Calculated properties

According to DFT (PBE), ordered Sn0.5Si0.5O2 [Pmn21] has a formation energy from the elements of -1.96 eV per atom.
At the DFT (PBEsol) level, theta-NTa [P-6m2] shows a formation energy from the elements of -1.36 eV per atom. Measurements on NTa (phase not stated) find a formation enthalpy of -251 kJ/mol (single crystal, 298 K).
According to DFT (PBE), ordered Sn0.375Si0.625 [P-43m] has a formation energy from the elements of 0.15 eV per atom.
At the PET-OMat-S (machine-learned potential) level, ordered MnSe0.5Te0.5 [R3m] (remark: not the ground state) shows a formation energy from the elements of -0.21 eV per atom.
According to DFT (PBE), Li4Ge4TaNb3O20 [Pm] has a formation energy from the elements of -2.28 eV per atom.
At the SevenNet-0 (machine-learned potential) level, AlGa3O6 [R3] shows a formation energy from the elements of -2.15 eV per atom.
At the LAK level, CNTaW [Pmm2] (remark: doubtful: it includes the strain energy of another functional's geometry) shows a formation energy from the elements of -0.57 eV per atom.
According to PET-OMat-S (machine-learned potential), TaNbRu2 [P2/m] has a formation energy from the elements of -0.29 eV per atom.
At the PBE+D3(BJ) level, a two-dimensional (2D) nanosheet of AlBr2N2Nb [Pm] (1 layer) shows a formation energy from the elements of -0.86 eV per atom.
According to PBE+D3(BJ), a two-dimensional (2D) nanosheet of CoSe [P4/nmm] (1 layer) has a formation energy from the elements of -0.12 eV per atom.
At the r2SCAN+D3(BJ) level, a two-dimensional (2D) nanosheet of Hf3SSe3Te2 [Cm] (1 layer) shows a formation energy from the elements of -1.33 eV per atom.
At the SevenNet-l3i5 (machine-learned potential) level, BaCa2F6 [P-3m1] shows a formation energy from the elements of -3.91 eV per atom.